DFT results

- an isolated pair of neutral He and In atoms, lowest electronic state found, classical scattering by the repulsive part of the potential, by centre-of-mass energy: scalar-relativistic CCSD(T) (remark: not checked against measurements) elastic momentum-transfer cross section Qm at 100 eV 1.74 Å², elastic momentum-transfer cross section Qm at 300 eV 0.853 Å², elastic momentum-transfer cross section Qm at 1000 eV 0.352 Å², elastic momentum-transfer cross section Qm at 3000 eV 0.130 Å²
- two-atom system of uncharged Sr and Te in free space, lowest electronic state obtained, classical binary collision, repulsive part of the potential only, energy in the centre-of-mass frame: scalar-relativistic ωB97M-V (remark: not checked against measurements) elastic momentum-transfer cross section Qm at 100 eV 5.75 Å², elastic momentum-transfer cross section Qm at 300 eV 3.47 Å², elastic momentum-transfer cross section Qm at 1000 eV 1.88 Å², elastic momentum-transfer cross section Qm at 3000 eV 0.989 Å²
- two-atom system of uncharged P and Tc in free space, lowest electronic state obtained, classical binary collision, repulsive part of the potential only, energy in the centre-of-mass frame: scalar-relativistic r2SCAN (remark: not checked against measurements) elastic momentum-transfer cross section Qm at 100 eV 3.69 Å², elastic momentum-transfer cross section Qm at 300 eV 2.30 Å², elastic momentum-transfer cross section Qm at 1000 eV 1.15 Å², elastic momentum-transfer cross section Qm at 3000 eV 0.554 Å²
- two-atom system of uncharged W and Os in free space, lowest electronic state obtained, classical binary collision, repulsive part of the potential only, energy in the centre-of-mass frame: scalar-relativistic PBE0 (remark: not checked against measurements) elastic momentum-transfer cross section Qm at 100 eV 5.02 Å², elastic momentum-transfer cross section Qm at 300 eV 3.49 Å², elastic momentum-transfer cross section Qm at 1000 eV 2.15 Å², elastic momentum-transfer cross section Qm at 3000 eV 1.28 Å²
- two-atom system of uncharged Fe and Au in free space, lowest electronic state obtained, classical binary collision, repulsive part of the potential only, energy in the centre-of-mass frame: scalar-relativistic CCSD(T) (remark: not checked against measurements) elastic momentum-transfer cross section Qm at 100 eV 4.42 Å²
- an isolated pair of neutral O and Pt atoms, lowest electronic state found, classical scattering by the repulsive part of the potential, by centre-of-mass energy: scalar-relativistic MP2 (remark: not checked against measurements) elastic momentum-transfer cross section Qm at 100 eV 2.85 Å², elastic momentum-transfer cross section Qm at 300 eV 1.79 Å², elastic momentum-transfer cross section Qm at 1000 eV 0.956 Å², elastic momentum-transfer cross section Qm at 3000 eV 0.466 Å²
- two-atom system of uncharged Fe and Zr in free space, lowest electronic state obtained, classical binary collision, repulsive part of the potential only, energy in the centre-of-mass frame: scalar-relativistic ωB97M-V (remark: not checked against measurements) elastic momentum-transfer cross section Qm at 100 eV 3.50 Å², elastic momentum-transfer cross section Qm at 300 eV 2.31 Å², elastic momentum-transfer cross section Qm at 1000 eV 1.34 Å², elastic momentum-transfer cross section Qm at 3000 eV 0.698 Å²
- two-atom system of uncharged S and Rh in free space, lowest electronic state obtained, classical binary collision, repulsive part of the potential only, energy in the centre-of-mass frame: scalar-relativistic Hartree-Fock (remark: not checked against measurements) elastic momentum-transfer cross section Qm at 100 eV 3.66 Å², elastic momentum-transfer cross section Qm at 300 eV 2.33 Å², elastic momentum-transfer cross section Qm at 1000 eV 1.22 Å², elastic momentum-transfer cross section Qm at 3000 eV 0.589 Å²
- two-atom system of uncharged Sr and Ag in free space, lowest electronic state obtained, classical binary collision, repulsive part of the potential only, energy in the centre-of-mass frame: scalar-relativistic LDA (remark: not checked against measurements) elastic momentum-transfer cross section Qm at 100 eV 4.78 Å², elastic momentum-transfer cross section Qm at 300 eV 3.07 Å², elastic momentum-transfer cross section Qm at 1000 eV 1.76 Å², elastic momentum-transfer cross section Qm at 3000 eV 0.924 Å²
- two-atom system of uncharged Rb and Ru in free space, lowest electronic state obtained, classical binary collision, repulsive part of the potential only, energy in the centre-of-mass frame: scalar-relativistic CCSD(T) (remark: not checked against measurements) elastic momentum-transfer cross section Qm at 100 eV 4.68 Å², elastic momentum-transfer cross section Qm at 300 eV 3.02 Å², elastic momentum-transfer cross section Qm at 1000 eV 1.68 Å², elastic momentum-transfer cross section Qm at 3000 eV 0.873 Å²
- two-atom system of uncharged Sn and La in free space, lowest electronic state obtained, classical binary collision, repulsive part of the potential only, energy in the centre-of-mass frame: scalar-relativistic MP2 (remark: not checked against measurements; less sure, as one determinant describes the pair poorly) elastic momentum-transfer cross section Qm at 100 eV 6.09 Å², elastic momentum-transfer cross section Qm at 300 eV 3.79 Å², elastic momentum-transfer cross section Qm at 1000 eV 2.12 Å², elastic momentum-transfer cross section Qm at 3000 eV 1.13 Å²
- two-atom system of uncharged H and Sc in free space, lowest electronic state obtained, classical binary collision, repulsive part of the potential only, energy in the centre-of-mass frame: scalar-relativistic CCSD(T) (remark: not checked against measurements) elastic momentum-transfer cross section Qm at 100 eV 0.808 Å², elastic momentum-transfer cross section Qm at 300 eV 0.354 Å², elastic momentum-transfer cross section Qm at 1000 eV 0.106 Å², elastic momentum-transfer cross section Qm at 3000 eV 0.0281 Å²
- two-atom system of uncharged Sb and Te in free space, lowest electronic state obtained, classical binary collision, repulsive part of the potential only, energy in the centre-of-mass frame: scalar-relativistic CCSD(T) (remark: not checked against measurements) elastic momentum-transfer cross section Qm at 100 eV 5.81 Å², elastic momentum-transfer cross section Qm at 300 eV 3.74 Å²
- two-atom system of uncharged In and Hf in free space, lowest electronic state obtained, classical binary collision, repulsive part of the potential only, energy in the centre-of-mass frame: scalar-relativistic CCSD(T) (remark: not checked against measurements; less sure, as one determinant describes the pair poorly) elastic momentum-transfer cross section Qm at 100 eV 5.46 Å²
- an isolated pair of neutral Ga and Bi atoms, lowest electronic state found, classical scattering by the repulsive part of the potential, by centre-of-mass energy: scalar-relativistic r2SCAN (remark: not checked against measurements) elastic momentum-transfer cross section Qm at 100 eV 4.85 Å², elastic momentum-transfer cross section Qm at 300 eV 3.17 Å², elastic momentum-transfer cross section Qm at 1000 eV 1.82 Å², elastic momentum-transfer cross section Qm at 3000 eV 1.00 Å²
- two-atom system of uncharged Cl and Rb in free space, lowest electronic state obtained, classical binary collision, repulsive part of the potential only, energy in the centre-of-mass frame: scalar-relativistic CCSD(T) (remark: not checked against measurements) elastic momentum-transfer cross section Qm at 100 eV 4.25 Å², elastic momentum-transfer cross section Qm at 300 eV 2.46 Å², elastic momentum-transfer cross section Qm at 1000 eV 1.16 Å²